DFT results

MACE-MPA-0 (machine-learned potential) gives a (010)-oriented surface of orthorhombic PdNiGe (palladium nickel germanide) (space group Amm2) (5.5 Å thin film) a γ$_{surf}$ of 1.46 J m-2.

HSE06@PBE predicts that a (001)-oriented surface of pyrite-type HAlO$_{2}$ (9.5 Å thin film) has a calculated direct gap E$_{g}$,dir of 6.001 eV.

PBE+D3 predicts that Sb substituting for Si in α-cristobalite SiO2 (space group P41212) (12.5% Sb) has a total magnetic moment per cell of 1 Bohr magnetons and a maximum spin magnetic moment on a single atom of 0.180 Bohr magnetons.

optB88-vdW predicts that monoclinic Si$_{3}$GeC$_{2}$O$_{4}$ (space group C2) (remark: doubtful: it includes the strain energy of another functional's geometry) has an E$_{mix}$ (ref. Ge$_{2}$CO$_{2}$ and Si$_{2}$CO$_{2}$, both I-4m2) of -2.206 meV/atom.

MACE-MPA-0+D3(BJ) (machine-learned potential) gives rhombohedral ordered InSe$_{0.5}$S$_{0.5}$ (space group R3m) a cell volume per atom of 28.7 A^3/atom.

PBEsol predicts that the (010) surface of PtNiGe2 (space group Pmc21) (11.9 Å film) has an electron work function of 4.79 eV.

PBE gives monoclinic K$_{8}$Ag$_{2}$Au$_{2}$Bi$_{3}$Sb (space group Cm) an average electron effective mass of 0.22 mₑ.

PBEsol predicts that a (100)-oriented surface of tetragonal TiVO$_{4}$ (titanium vanadium oxide) (space group I-4m2) (5.7 Å thin film) has a mean density of states in a window of roughly ±0.2 eV centred on E$_{F}$ of 0.295 states/eV per atom, a spin polarisation in the vicinity of the Fermi level of 78.32 % and a maximum spin magnetic moment on a single atom of 0.815 Bohr magnetons.

MACE-MPA-0 (machine-learned potential) gives tetragonal ordered Si$_{0.25}$Ge$_{0.75}$O$_{2}$ (space group P-4m2) a formation energy of -2.00 eV/atom.

r2SCAN+rVV10 gives monoclinic SnPtS$_{2}$Se$_{2}$ (space group Pm) a calculated direct gap E$_{g}$,dir of 1.331 eV.

PBE predicts that a (001)-oriented surface of Si (H-terminated 5.4 Å slab) has an ionization energy of 5.38 eV.

HSE06@PBE gives monoclinic In$_{2}$Al$_{5}$AsP$_{6}$ (space group Cm) a calculated band gap of 2.21 eV.

PBEsol predicts that a (001)-oriented surface of rocksalt CaS (space group Fm-3m) (8.5 Å thin film) has a CBM depth below vacuum of 2.48 eV.

PBEsol predicts that Ta substituting for Hf (site 1 of 2) in Hf3W3C5 (space group Cm) (11.1% Ta) has a mean density of states in a window of roughly ±0.4 eV centred on E$_{F}$ of 0.353 states/eV per atom.

LDA gives BiSbSeTe2 (space group R3m) (remark: doubtful: it includes the strain energy of another functional's geometry) a formation energy of -0.22 eV/atom.

PET-MAD-S 1.6 (machine-learned potential) gives orthorhombic Ti$_{3}$MoN$_{2}$ (titanium molybdenum nitride) (space group Imm2) (remark: without LO-TO splitting) a maximum zone-center phonon frequency (no LO-TO splitting) of 670 cm⁻¹.

PBEsol gives the (100) surface of C54 TiSi2 (space group Fddd) (3.6 Å film) a γ$_{surf}$ of 2.20 J m-2.

PET-MAD-S 1.6 (machine-learned potential) predicts that TaNbW6Si6Ge2 (space group Fmm2) has a G$_{VRH}$ of 54.69 GPa, a polycrystalline Young's modulus (Hill) of 150.0 GPa, a max. Γ phonon freq. (computed cell) of 396.2 cm⁻¹ and an E$_{mix}$ (ref. TaW$_{3}$Si$_{3}$Ge and NbW$_{3}$Si$_{3}$Ge, both Pmm2) of -0.654 meV/atom.

PBE+D3(BJ) predicts that a neutral Ti self-interstitial (Ti$_{\mathrm{i}}$) in hexagonal TiMoS$_{4}$ (titanium molybdenum sulfide) (space group P-6m2) (vs. pure elements, 24 atoms/cell) has a defect formation energy of -2.37 eV.

PBE predicts that a neutral W vacancy in hexagonal WSi2 (space group P6222) (27-atom cell, Si-rich) has a defect formation energy of 1.09 eV.

PBE gives a neutral Si vacancy (site 1 of 3) in Ge7Si3 (space group R3m) (30-atom cell) a calculated ε(lowest unoccupied) − ε(highest occupied) of 0.000 eV.

PBEsol gives a (100)-oriented surface of tetragonal Sr$_{2}$HfTiO$_{6}$ (strontium hafnium titanium oxide) (space group I4/m) (5.6 Å thin film) a γ$_{surf}$ of 1.06 J m-2.

PET-OMAD-S (machine-learned potential) predicts that hexagonal Pt$_{2}$CdSn intermetallic (space group P-6m2) has a G$_{VRH}$ of 27.20 GPa, a polycrystalline Young's modulus (Hill) of 76.06 GPa, a second-order elastic constant C$_{11}$ of 136.4 GPa, a second-order elastic constant C$_{12}$ of 120.0 GPa, a second-order elastic constant C$_{13}$ of 94.28 GPa and a second-order elastic constant C$_{33}$ of 252.0 GPa.

HSE06@PBE predicts that a (11-20)-oriented surface of lithium niobite (LiNbO$_{2}$) (7.2 Å thin film) has a CBM depth below vacuum of 2.25 eV.